Simulation summary

r2SCAN meta-GGA gives Rh5SnP [P4/mmm] a bare conduction-electron plasma energy Ep of 4.30 eV, a smallest eigenvalue of the unscreened plasma frequency tensor of 4.11 eV, a position of the lowest plasmon resonance of 21.07 eV, a percentage of solar radiation absorbed by an opaque slab of 37 %, a luminous transmittance T_lum for a 10 nm thin film of 17 % and a width of the hyperbolic region of 0.00 eV.
r2SCAN meta-GGA predicts that Sc3HfP4 [Cmmm] has a bare conduction-electron plasma energy Ep of 4.36 eV, a position of the lowest plasmon resonance of 18.37 eV, a percentage of solar radiation absorbed by an opaque slab of 58 %, a luminous transmittance T_lum for a 10 nm thin film of 35 %, a width of the hyperbolic region of 0.00 eV and a mean imaginary part of the interband dielectric function from 800 to 2500 nm of 6.4.
r2SCAN meta-GGA predicts that CeNi2Si2 [I4/mmm] has a bare conduction-electron plasma energy Ep of 3.53 eV, a smallest eigenvalue of the unscreened plasma frequency tensor of 3.31 eV, a position of the lowest plasmon resonance of 16.05 eV, a localized surface plasmon resonance quality factor −ε1/ε2 at 633 nm of 0.32, a percentage of solar radiation absorbed by an opaque slab of 45 % and a luminous transmittance T_lum for a 10 nm thin film of 41 %.
r2SCAN meta-GGA gives Ti2Ni9As [P4/mmm] a bare conduction-electron plasma energy Ep of 1.92 eV, a smallest eigenvalue of the unscreened plasma frequency tensor of 1.17 eV, a position of the lowest plasmon resonance of 15.74 eV, a localized surface plasmon resonance quality factor −ε1/ε2 at 633 nm of 0.07, a percentage of solar radiation absorbed by an opaque slab of 37 % and a luminous transmittance T_lum for a 10 nm thin film of 13 %.
r2SCAN meta-GGA predicts that Sr2Au3Bi [Fmmm] has a bare conduction-electron plasma energy Ep of 3.09 eV, a smallest eigenvalue of the unscreened plasma frequency tensor of 0.77 eV, a position of the lowest plasmon resonance of 8.97 eV, a localized surface plasmon resonance quality factor −ε1/ε2 at 633 nm of 0.26, a percentage of solar radiation absorbed by an opaque slab of 50 % and a luminous transmittance T_lum for a 10 nm thin film of 38 %.
r2SCAN meta-GGA predicts that V6Rh12Zn [R-3] has a bare conduction-electron plasma energy Ep of 2.16 eV, a smallest eigenvalue of the unscreened plasma frequency tensor of 2.06 eV, a position of the lowest plasmon resonance of 11.26 eV, a localized surface plasmon resonance quality factor −ε1/ε2 at 633 nm of 0.18, a percentage of solar radiation absorbed by an opaque slab of 29 % and a luminous transmittance T_lum for a 10 nm thin film of 8 %.
r2SCAN meta-GGA gives Sr2Pt2Ga [Immm] a bare conduction-electron plasma energy Ep of 3.99 eV, a smallest eigenvalue of the unscreened plasma frequency tensor of 2.04 eV, a position of the lowest plasmon resonance of 10.67 eV, a localized surface plasmon resonance quality factor −ε1/ε2 at 633 nm of 0.33, a percentage of solar radiation absorbed by an opaque slab of 44 % and a luminous transmittance T_lum for a 10 nm thin film of 43 %.
r2SCAN meta-GGA gives MgPt6Sn [P4/mmm] a bare conduction-electron plasma energy Ep of 4.41 eV, a position of the lowest plasmon resonance of 19.14 eV, a percentage of solar radiation absorbed by an opaque slab of 39 %, a luminous transmittance T_lum for a 10 nm thin film of 12 %, a width of the hyperbolic region of 0.00 eV and a mean imaginary part of the interband dielectric function from 800 to 2500 nm of 28.
r2SCAN meta-GGA predicts that LaPt2Zn3 [C2/m] has a bare conduction-electron plasma energy Ep of 4.20 eV, a smallest eigenvalue of the unscreened plasma frequency tensor of 3.06 eV, a position of the lowest plasmon resonance of 12.16 eV, a localized surface plasmon resonance quality factor −ε1/ε2 at 633 nm of 0.58, a percentage of solar radiation absorbed by an opaque slab of 36 % and a luminous transmittance T_lum for a 10 nm thin film of 30 %.
r2SCAN meta-GGA predicts that Sr2RhCu6Zn [C2/m] has a bare conduction-electron plasma energy Ep of 3.37 eV, a smallest eigenvalue of the unscreened plasma frequency tensor of 2.50 eV, a position of the lowest plasmon resonance of 9.42 eV, a localized surface plasmon resonance quality factor −ε1/ε2 at 633 nm of 0.31, a percentage of solar radiation absorbed by an opaque slab of 39 % and a luminous transmittance T_lum for a 10 nm thin film of 28 %.
r²SCAN+rVV10 predicts that KI4 [P1] has a bare conduction-electron plasma energy Ep of 4.38 eV, a smallest eigenvalue of the unscreened plasma frequency tensor of 0.05 eV, a position of the lowest plasmon resonance of 4.68 eV, a transparency window width above the plasmon energy of 1.55 eV, a localized surface plasmon resonance quality factor −ε1/ε2 at 633 nm of 0.90 and a percentage of solar radiation absorbed by an opaque slab of 59 %.
r²SCAN+rVV10 predicts that RbLiTlSe2 [C2/m] has a bare conduction-electron plasma energy Ep of 2.95 eV, a smallest eigenvalue of the unscreened plasma frequency tensor of 0.11 eV, a position of the lowest plasmon resonance of 2.11 eV, an interband transition threshold of 2.49 eV, a transparency window width above the plasmon energy of 0.38 eV and a percentage of solar radiation absorbed by an opaque slab of 68 %.
r2SCAN meta-GGA gives Ti4Zn2In5 [P2/m] a bare conduction-electron plasma energy Ep of 1.90 eV, a smallest eigenvalue of the unscreened plasma frequency tensor of 1.42 eV, a position of the lowest plasmon resonance of 13.97 eV, a percentage of solar radiation absorbed by an opaque slab of 47 %, a luminous transmittance T_lum for a 10 nm thin film of 26 % and a width of the hyperbolic region of 0.00 eV.
r2SCAN meta-GGA gives Ti2Rh2In3 [R-3m] a bare conduction-electron plasma energy Ep of 3.10 eV, a smallest eigenvalue of the unscreened plasma frequency tensor of 2.45 eV, a position of the lowest plasmon resonance of 13.14 eV, a percentage of solar radiation absorbed by an opaque slab of 48 %, a luminous transmittance T_lum for a 10 nm thin film of 26 % and a width of the hyperbolic region of 0.00 eV.
r2SCAN meta-GGA predicts that Mg2SnS [R-3m] has a bare conduction-electron plasma energy Ep of 5.60 eV, a smallest eigenvalue of the unscreened plasma frequency tensor of 0.43 eV, a position of the lowest plasmon resonance of 15.58 eV, an interband transition threshold of 1.30 eV, a localized surface plasmon resonance quality factor −ε1/ε2 at 633 nm of 0.24 and a percentage of solar radiation absorbed by an opaque slab of 45 %.
r2SCAN meta-GGA gives V2PtN [R-3m] a bare conduction-electron plasma energy Ep of 5.04 eV, a smallest eigenvalue of the unscreened plasma frequency tensor of 3.04 eV, a position of the lowest plasmon resonance of 11.55 eV, a localized surface plasmon resonance quality factor −ε1/ε2 at 633 nm of 0.12, a percentage of solar radiation absorbed by an opaque slab of 35 % and a luminous transmittance T_lum for a 10 nm thin film of 16 %.
r2SCAN meta-GGA predicts that Sr3Au4Zn7 [C2/m] has a bare conduction-electron plasma energy Ep of 4.25 eV, a smallest eigenvalue of the unscreened plasma frequency tensor of 3.62 eV, a position of the lowest plasmon resonance of 9.88 eV, a localized surface plasmon resonance quality factor −ε1/ε2 at 633 nm of 0.85, a percentage of solar radiation absorbed by an opaque slab of 30 % and a luminous transmittance T_lum for a 10 nm thin film of 29 %.
r2SCAN meta-GGA predicts that LaCeHgO2 [I4mm] has a bare conduction-electron plasma energy Ep of 3.07 eV, a smallest eigenvalue of the unscreened plasma frequency tensor of 1.68 eV, a position of the lowest plasmon resonance of 12.82 eV, a percentage of solar radiation absorbed by an opaque slab of 57 %, a luminous transmittance T_lum for a 10 nm thin film of 69 % and a width of the hyperbolic region of 0.05 eV.
r2SCAN meta-GGA predicts that Ir2GeAs [Pmc21] has a bare conduction-electron plasma energy Ep of 3.69 eV, a smallest eigenvalue of the unscreened plasma frequency tensor of 2.59 eV, a position of the lowest plasmon resonance of 22.31 eV, a percentage of solar radiation absorbed by an opaque slab of 53 %, a luminous transmittance T_lum for a 10 nm thin film of 26 % and a width of the hyperbolic region of 0.17 eV.
r2SCAN meta-GGA gives Ti2NiIrCu2Ga2 [P-4m2] a bare conduction-electron plasma energy Ep of 3.22 eV, a smallest eigenvalue of the unscreened plasma frequency tensor of 3.10 eV, a position of the lowest plasmon resonance of 15.75 eV, a percentage of solar radiation absorbed by an opaque slab of 49 %, a luminous transmittance T_lum for a 10 nm thin film of 23 % and a width of the hyperbolic region of 0.00 eV.
r2SCAN meta-GGA gives Y2ZrIr2 [Immm] a bare conduction-electron plasma energy Ep of 3.81 eV, a smallest eigenvalue of the unscreened plasma frequency tensor of 2.59 eV, a position of the lowest plasmon resonance of 13.94 eV, a localized surface plasmon resonance quality factor −ε1/ε2 at 633 nm of 0.07, a percentage of solar radiation absorbed by an opaque slab of 42 % and a luminous transmittance T_lum for a 10 nm thin film of 23 %.
r2SCAN meta-GGA predicts that Mn3CP [Cmcm] has a bare conduction-electron plasma energy Ep of 1.91 eV, a smallest eigenvalue of the unscreened plasma frequency tensor of 1.66 eV, a position of the lowest plasmon resonance of 21.37 eV, a percentage of solar radiation absorbed by an opaque slab of 45 %, a luminous transmittance T_lum for a 10 nm thin film of 23 % and a width of the hyperbolic region of 0.00 eV.
r2SCAN meta-GGA gives AuBe5 [F-43m] a bare conduction-electron plasma energy Ep of 5.84 eV, a position of the lowest plasmon resonance of 19.57 eV, an interband transition threshold of 1.00 eV, a percentage of solar radiation absorbed by an opaque slab of 52 %, a luminous transmittance T_lum for a 10 nm thin film of 37 % and a mean imaginary part of the interband dielectric function from 800 to 2500 nm of 2.0.
r2SCAN meta-GGA predicts that SrMgGaGe2 [I-4m2] has a bare conduction-electron plasma energy Ep of 4.53 eV, a smallest eigenvalue of the unscreened plasma frequency tensor of 3.17 eV, a position of the lowest plasmon resonance of 13.36 eV, a percentage of solar radiation absorbed by an opaque slab of 48 %, a luminous transmittance T_lum for a 10 nm thin film of 20 % and a width of the hyperbolic region of 0.00 eV.
r2SCAN meta-GGA gives WNi6Sb [Pmm2] a bare conduction-electron plasma energy Ep of 3.30 eV, a smallest eigenvalue of the unscreened plasma frequency tensor of 2.77 eV, a position of the lowest plasmon resonance of 16.66 eV, a percentage of solar radiation absorbed by an opaque slab of 39 %, a luminous transmittance T_lum for a 10 nm thin film of 14 % and a width of the hyperbolic region of 0.00 eV.
r2SCAN meta-GGA gives Mg6Pt2Ag [P-3m1] a bare conduction-electron plasma energy Ep of 6.45 eV, a smallest eigenvalue of the unscreened plasma frequency tensor of 5.91 eV, a position of the lowest plasmon resonance of 12.71 eV, a localized surface plasmon resonance quality factor −ε1/ε2 at 633 nm of 0.70, a percentage of solar radiation absorbed by an opaque slab of 27 % and a luminous transmittance T_lum for a 10 nm thin film of 29 %.
r2SCAN meta-GGA predicts that Mg3Ni2CuIn3 [P-62m] has a bare conduction-electron plasma energy Ep of 4.87 eV, a smallest eigenvalue of the unscreened plasma frequency tensor of 4.65 eV, a position of the lowest plasmon resonance of 12.17 eV, a localized surface plasmon resonance quality factor −ε1/ε2 at 633 nm of 0.00, a percentage of solar radiation absorbed by an opaque slab of 34 % and a luminous transmittance T_lum for a 10 nm thin film of 17 %.
r2SCAN meta-GGA gives ZrTi2Fe [P4/mmm] a bare conduction-electron plasma energy Ep of 4.35 eV, a smallest eigenvalue of the unscreened plasma frequency tensor of 3.51 eV, a position of the lowest plasmon resonance of 9.60 eV, a localized surface plasmon resonance quality factor −ε1/ε2 at 633 nm of 0.04, a percentage of solar radiation absorbed by an opaque slab of 39 % and a luminous transmittance T_lum for a 10 nm thin film of 20 %.
r2SCAN meta-GGA predicts that Ca3PdZn3 [C2/m] has a bare conduction-electron plasma energy Ep of 3.72 eV, a smallest eigenvalue of the unscreened plasma frequency tensor of 2.67 eV, a position of the lowest plasmon resonance of 10.95 eV, a localized surface plasmon resonance quality factor −ε1/ε2 at 633 nm of 1.1, a percentage of solar radiation absorbed by an opaque slab of 29 % and a luminous transmittance T_lum for a 10 nm thin film of 40 %.
r2SCAN meta-GGA predicts that Pt5AlSb [P4/mmm] has a bare conduction-electron plasma energy Ep of 2.60 eV, a position of the lowest plasmon resonance of 15.85 eV, a localized surface plasmon resonance quality factor −ε1/ε2 at 633 nm of 0.12, a percentage of solar radiation absorbed by an opaque slab of 36 %, a luminous transmittance T_lum for a 10 nm thin film of 12 % and a width of the hyperbolic region of 0.00 eV.
r²SCAN+rVV10 gives Ba3Bi2F [Cmcm] a bare conduction-electron plasma energy Ep of 2.43 eV, a smallest eigenvalue of the unscreened plasma frequency tensor of 0.09 eV, a position of the lowest plasmon resonance of 8.09 eV, a percentage of solar radiation absorbed by an opaque slab of 68 %, a luminous transmittance T_lum for a 10 nm thin film of 46 % and a width of the hyperbolic region of 0.47 eV.
r2SCAN meta-GGA gives Mg3In [P63/mmc] a bare conduction-electron plasma energy Ep of 6.91 eV, a smallest eigenvalue of the unscreened plasma frequency tensor of 6.81 eV, a position of the lowest plasmon resonance of 11.55 eV, a localized surface plasmon resonance quality factor −ε1/ε2 at 633 nm of 1.4, a percentage of solar radiation absorbed by an opaque slab of 16 % and a luminous transmittance T_lum for a 10 nm thin film of 15 %.